Calculated properties

When a Zn atom (bonded to 4 O; 3.23 Å from the defect) at an O vacancy holding one H (charge -1; as H on metal; the missing O was bonded to 3 In; nearest metals In at 1.6 Å, In at 2.1 Å, In at 2.2 Å, Ga at 2.9 Å and Ga at 3.5 Å) in amorphous InGaZnO4 (cooled at 3 K/ps) is calculated with HSE06 on r²SCAN geometries (remark: such values missed their lab check; a learned potential made the glass; metals trap two of the electrons, and in HSE06 such forms are almost never as stable as charge +1), the ⁶⁷Zn C_Q is -28.3 MHz.